Computed values

1. alpha-quartz GeO₂ (P3₁21), substitutional aluminum impurity at the germanium site adjacent to the oxygen vacancy, charge 0, spin 1/2, about C1 symmetry, nucleus: Ge with 4 O at 1.73 to 1.75 Å, 3.17 Å from the atom with the most spin: HSE06 (remark: the isotropic part lacks core polarization) isotropic component of the germanium-73 hyperfine tensor -23.6 MHz, ⁷³Ge anisotropic hf coupling A_aniso (A∥ = A_iso + 2A_aniso) -1.10 MHz
2. Ge, vanadium interstitial, at the measured lattice, charge +1, spin 2, about Td symmetry, nucleus: Ge with 4 Ge at 2.45 Å, 4.71 Å from the atom with the most spin, mean of 12 alike: HSE06 (remark: a mean over unlike nuclei or directions; the isotropic part lacks core polarization) isotropic component of the germanium-73 hyperfine tensor -1.41 MHz, ⁷³Ge anisotropic hf coupling A_aniso (A∥ = A_iso + 2A_aniso) -0.02 MHz
3. zincblende SiGe (F4̄3m), substitutional phosphorus impurity at the germanium site adjacent to a substitutional antimony impurity at the silicon site, an ordered alloy, charge +1, spin 1/2, about C3v symmetry, nucleus: Ge with 4 Si at 2.39 to 2.40 Å, 8.19 Å from the atom with the most spin, mean of 3 alike: DD-PBE0 on HSE06 geometries (remark: the isotropic part lacks core polarization) isotropic component of the germanium-73 hyperfine tensor -12.8 MHz, ⁷³Ge anisotropic hf coupling A_aniso (A∥ = A_iso + 2A_aniso) -0.53 MHz